{"formula": "TaRhCoZn", "sg": "I-4m2", "case": "(100) surface, 4.0 Å film", "xc": "PBEsol", "calculated E_gap [eV]": 0.00}
{"formula": "Ag3LiCl4", "sg": "No. 121", "case": "(1 0 0) slab, 14.5 Å slab", "xc": "r²SCAN", "valence band maximum below the vacuum level [eV]": 7.49}
{"formula": "NiPdCoFe", "sg": "No. 99", "case": "neutral Co(Pd), 32 atoms/cell", "xc": "r²SCAN", "density of electronic states g(E) within roughly 0.4 eV on either side of the Fermi level [states/eV per atom]": 0.808, "degree of spin polarisation around EF [%]": -66.48, "M_tot per cell [Bohr magnetons]": 49.44, "largest on-site spin moment [Bohr magnetons]": 3.037}
{"formula": "ordered GaP0.25As0.5Sb0.25", "sg": "No. 115", "case": "N(As), 1 out of 8", "xc": "revM11", "calculated maximum bandgap in the neighbourhood of the Fermi energy [eV]": 4.668, "calculated HOMO-LUMO gap [eV]": 4.668}
{"formula": "CoV8", "sg": "No. 139", "case": "(1 1 0) slab, 12.3 Å slab", "xc": "LDA", "remark": "doubtful: it includes the strain energy of another functional's geometry", "E_surf [J m⁻²]": 3.14}
{"formula": "NbZrSi2As2", "sg": "No. 99", "xc": "HSE06", "density of electronic states g(E) within roughly 0.4 eV on either side of the Fermi level [states/eV per atom]": 0.228}
{"formula": "RhVAs", "sg": "No. 62", "case": "(1 0 0) slab, 6.0 Å slab", "xc": "PBEsol", "density of electronic states g(E) within roughly 0.2 eV on either side of the Fermi level [states/eV per atom]": 0.715, "largest on-site spin moment [Bohr magnetons]": 0.000}
{"formula": "GaPtBa", "sg": "No. 129", "xc": "SevenNet-l3i5 (machine-learned potential)", "remark": "without LO-TO splitting", "highest Γ-point phonon frequency [cm^-1]": 151}